Calculated properties

compound & space group & case & functional & remark & result \\
\hline
Pd5GaP & P4/mmm & (001) surface, ending in 2 Pd over P and, on the other side, ending in PdGa over 2 Pd & r2SCAN & - & mean surface energy 1.42 J/m²; mean tensile surface stress averaged over directions 1.8 N/m \\
FeBAs2O6 & C2/c & - & r2SCAN+U+rVV10 & - & layer electron affinity 3.69 eV; layer thickness between outermost nuclei 5.18 Å; layer spacing in the crystal 6.48 Å; shortest contact between layers 3.20 Å \\
monoclinic Li$_{2}$HfO$_{3}$ & No. 15 & Al$_{\mathrm{Hf}}$ & r2SCAN with HSE06 band edges & further charges may be stable & zero phonon line (electron capture at charge 0) 4.48 eV; relaxation energy (electron capture at charge 0) 1.88 eV; mean phonon energy (electron capture at charge 0) 60 meV; lower bound on the Huang Rhys factor (electron capture at charge 0) 31.3; classical barrier to nonradiative capture (electron capture at charge 0) 0.90 eV; emission peak if radiative (electron capture at charge 0) 2.61 eV \\
Rh$_{0.5}$W$_{0.5}$O$_{2}$ & No. 136 & random solid solution & r2SCAN+U & - & mean sizes of spin moments in atomic spheres (Rh) 0.08 μB; mean sizes of spin moments in atomic spheres (W) 0.51 μB \\